First-principles data

When tin cluster (n = 3) on a bare TiN(111) substrate with an titanium-terminated surface (no reaction with the surface) is calculated with r²SCAN+rVV10 (remark: this method missed its lab check; a much lower form may have been missed; the program warned about an electronic state; the slab's magnetism may be an artefact), the energy of the heaped or upright form less the flat-lying form is 5.52 eV.

When a 5-atom Cu cluster on monolayer MoSe2 (unreacted with the surface) is calculated with GGA-PBEsol (remark: the same calculation in r2SCAN+rVV10 missed its lab check), the energy of the heaped or upright form less the flat-lying form is 0.06 eV.

We ran rev-vdW-DF2 on nickel cluster (n = 6) on a bare monoclinic-phase HfO2(-111) substrate (no reaction with the surface) (remark: the same calculation in r2SCAN+rVV10 missed its lab check; the flat form isn't level) and found that its energy of the heaped or upright form less the flat-lying form is -0.76 eV.

When Ir cluster with 4 atoms on Mo(110) (no reaction with the surface) is calculated with RPBE (remark: the same calculation in r2SCAN+rVV10 missed its lab check), the energy of the heaped or upright form less the flat-lying form is 2.30 eV.

We ran rev-vdW-DF2 on Au_5 cluster on the clean GaN(10-10) surface (no reaction with the surface) (remark: the same calculation in r2SCAN+rVV10 missed its lab check; a larger cell may hold a lower, longer shape; the flat form isn't level) and found that its energy of the heaped or upright form less the flat-lying form is -0.39 eV.

We ran HSE06+D3(BJ)//r²SCAN+rVV10 on Mn_4 cluster on low-cristobalite SiO2(101) with 4.9 single silanol groups per square nanometre (no reaction with the surface) (remark: the same calculation in r2SCAN+rVV10 missed its lab check; rests on an intact structure that is metastable against reacting with the surface; the program warned about an electronic state; its magnetic state differs between methods) and found that its energy of the heaped or upright form less the flat-lying form is -0.89 eV.

When a supported Ni_3 cluster on a graphene sheet (no reaction with the surface) is calculated with GGA-PBEsol (remark: the same calculation in r2SCAN+rVV10 missed its lab check), the energy of the heaped or upright form less the flat-lying form is -0.24 eV.

When the clean Ta-terminated θ-TaN(0001) surface with an adsorbed Mo_6 cluster (no reaction with the surface) is calculated with r²SCAN+rVV10 (remark: this method missed its lab check; a larger cell may hold a lower, longer shape; the slab's magnetism may be an artefact), the energy of the heaped or upright form less the flat-lying form is 0.97 eV.

When Ag cluster with 3 atoms on Al(111) (no reaction with the surface) is calculated with r²SCAN+rVV10 (remark: this method missed its lab check), the energy of the heaped or upright form less the flat-lying form is 0.89 eV.

When a 4-atom Ag cluster on W(110) (unreacted with the surface) is calculated with RPBE (remark: the same calculation in r2SCAN+rVV10 missed its lab check), the energy of the heaped or upright form less the flat-lying form is 0.71 eV.

When Pt_2 cluster adsorbed on Pt(111) (no reaction with the surface) is calculated with r²SCAN+rVV10 (remark: this method missed its lab check; the program warned about an electronic state), the energy of the heaped or upright form less the flat-lying form is 2.32 eV.

We ran HSE06+D3(BJ)//r²SCAN+rVV10 on a Co cluster of 4 atoms on the Si(111) surface, each top Si site bearing a single CH3 (no reaction with the surface) (remark: the same calculation in r2SCAN+rVV10 missed its lab check; may include a change of the surface itself; an atom lies within the surface; rests on an intact structure that is metastable against reacting with the surface; the program warned about an electronic state; the flat form isn't level) and found that its energy of the heaped or upright form less the flat-lying form is -0.59 eV.

We ran r²SCAN+rVV10 on the Ni_5 cluster on Ru(0001) with a 1/4 ML (2×2) O overlayer in hcp hollow sites (no reaction with the surface) (remark: this method missed its lab check; rests on an intact structure that is metastable against reacting with the surface; the slab's magnetism may be an artefact) and found that its energy of the heaped or upright form less the flat-lying form is 0.80 eV.

When a cluster of 4 Rh atoms on the clean β-Si3N4(0001) surface (no reaction with the surface) is calculated with GGA-PBEsol (remark: the same calculation in r2SCAN+rVV10 missed its lab check; the surface is metastable, as it has a lower form), the energy of the heaped or upright form less the flat-lying form is 0.80 eV.

When a 2-atom Ir cluster on bare AlN(10-10) (unreacted with the surface) is calculated with GGA-PBEsol (remark: the same calculation in r2SCAN+rVV10 missed its lab check), the energy of the heaped or upright form less the flat-lying form is 1.69 eV.

We ran RPBE on a 5-atom Cu cluster on bare TaC(100) (unreacted with the surface) (remark: the same calculation in r2SCAN+rVV10 missed its lab check) and found that its energy of the heaped or upright form less the flat-lying form is -0.17 eV.

When a 4-atom Al nanocluster on a single-layer 1T-PtSe2 nanosheet (no reaction with the surface) is calculated with GGA-PBEsol (remark: the same calculation in r2SCAN+rVV10 missed its lab check; rests on an intact structure that is metastable against reacting with the surface; the flat form isn't level), the energy of the heaped or upright form less the flat-lying form is 0.02 eV.

When Cu_6 cluster on the clean NiAl(110) surface (no reaction with the surface) is calculated with RPBE (remark: the same calculation in r2SCAN+rVV10 missed its lab check), the energy of the heaped or upright form less the flat-lying form is 0.38 eV.

When a 6-atom Ru cluster on bare rutile TiO2(110) (unreacted with the surface) is calculated with HSE06+D3(BJ)//r²SCAN+rVV10 (remark: the same calculation in r2SCAN+rVV10 missed its lab check; the program warned about an electronic state; depends on the slab's thickness; the flat form isn't level), the energy of the heaped or upright form less the flat-lying form is -1.55 eV.

We ran r²SCAN+rVV10 on a supported Ru_5 cluster on bare α-Al2O3(0001) (no reaction with the surface) (remark: this method missed its lab check; the flat form isn't level) and found that its energy of the heaped or upright form less the flat-lying form is 0.25 eV.

We ran r²SCAN+rVV10 on a supported Ir_5 cluster on bare α-MoO3(010) (no reaction with the surface) (remark: this method missed its lab check; the flat form isn't level) and found that its energy of the heaped or upright form less the flat-lying form is -0.79 eV.

We ran RPBE on Rh_6 cluster on the clean TiC(100) surface (no reaction with the surface) (remark: the same calculation in r2SCAN+rVV10 missed its lab check; a larger cell may hold a lower, longer shape) and found that its energy of the heaped or upright form less the flat-lying form is 0.88 eV.

When Ru2 cluster adsorbed on monolayer MoS2 (no reaction with the surface) is calculated with rev-vdW-DF2 (remark: the same calculation in r2SCAN+rVV10 missed its lab check; a much lower form may have been missed; rests on an intact structure that is metastable against reacting with the surface), the energy of the heaped or upright form less the flat-lying form is 2.05 eV.

When a 4-atom Pt cluster on bare ZrN(100) (unreacted with the surface) is calculated with RPBE (remark: the same calculation in r2SCAN+rVV10 missed its lab check; the program warned about an electronic state), the energy of the heaped or upright form less the flat-lying form is 0.77 eV.

When Au cluster with 2 atoms on Rh(111) (no reaction with the surface) is calculated with GGA-PBEsol (remark: the same calculation in r2SCAN+rVV10 missed its lab check), the energy of the heaped or upright form less the flat-lying form is 1.61 eV.

When the Ir_6 cluster on the clean wurtzite ZnO(10-10) surface (no reaction with the surface) is calculated with rev-vdW-DF2 (remark: the same calculation in r2SCAN+rVV10 missed its lab check; a larger cell may hold a lower, longer shape; rests on an intact structure that is metastable against reacting with the surface; the flat form isn't level), the energy of the heaped or upright form less the flat-lying form is 0.04 eV.

We ran r²SCAN+rVV10 on W 5-atom cluster on the bare (001) face of tetragonal W2N (β-Mo2N-type) (no reaction with the surface) (remark: this method missed its lab check; rests on an intact structure that is metastable against reacting with the surface; the slab's magnetism may be an artefact; the surface is metastable, as it has a lower form) and found that its energy of the heaped or upright form less the flat-lying form is 0.14 eV.

We ran RPBE on Ru_6 cluster on the clean RuAl(110) surface (no reaction with the surface) (remark: the same calculation in r2SCAN+rVV10 missed its lab check; a larger cell may hold a lower, longer shape) and found that its energy of the heaped or upright form less the flat-lying form is 0.70 eV.

When a 4-atom Ta nanocluster on a single-layer 1T-HfS2 nanosheet (no reaction with the surface) is calculated with rev-vdW-DF2 (remark: the same calculation in r2SCAN+rVV10 missed its lab check; rests on an intact structure that is metastable against reacting with the surface; the flat form isn't level), the energy of the heaped or upright form less the flat-lying form is -0.53 eV.

When W4 cluster adsorbed on monolayer MoTe2 (no reaction with the surface) is calculated with r²SCAN+rVV10 (remark: this method missed its lab check; rests on an intact structure that is metastable against reacting with the surface), the energy of the heaped or upright form less the flat-lying form is -0.83 eV.

When a 5-atom Ru cluster on Ta(110) (unreacted with the surface) is calculated with RPBE (remark: the same calculation in r2SCAN+rVV10 missed its lab check), the energy of the heaped or upright form less the flat-lying form is 3.04 eV.

We ran r²SCAN+rVV10 on Ti cluster with 5 atoms on Cu(100) (no reaction with the surface) (remark: this method missed its lab check) and found that its energy of the heaped or upright form less the flat-lying form is 0.40 eV.